Calculated properties

formula  space group  system  experiment  theory  remark  result
cuprite-type silver(I) oxide(1 1 1)  -  11.1 Å slab  -  PBE  -  E_vac − E_VBM 5.1 eV
NbNO(1 0 0)  I4₁md, No. 109  3.9 Å slab  -  SCAN  -  E_vac − E_VBM 7.1 eV
ordered Sn₀.₂Si₀.₈C  R3m, No. 160  As substituting for C (site 3 of 5), 1-in-20 replacement  -  PBEsol  doubtful: it includes the strain energy of another functional's geometry  substitution energy E_sub 2.2 eV
ordered Cd₀.₅Zn₀.₅Te(112̄0)  P3m1, No. 156  8.8 Å slab  -  LDA  -  specific surface energy 0.3 J/m2
Si₂CGe(0 1 0)  Cm, No. 8  5.1 Å slab  -  RPBE  -  work function 4.8 eV
β-gallium telluride  -  -  GaTe (C2/m): formation enthalpy -78 kJ/mol (298 K, calorimetry)  r2SCAN+D3(BJ)  doubtful: it includes the strain energy of another functional's geometry  formation energy -0.4 eV/atom
TaNbCr4  F-43m  Hf substituting for Ta, 1 in 4  -  PBEsol  -  substitution energy E_sub 0.0 eV
cubic SrTiO3  Pm-3m  neutral O vacancy, 40-atom cell  undoped SrTiO3 (Pm-3m): band gap 3.2 eV (bulk)  PBE+U  doubtful: the moment doesn't fit the electron count, so bands are partly filled on this k-mesh  theoretical widest band gap in the vicinity of the Fermi level 1.599 eV; theoretical E_LUMO − E_HOMO 0.000 eV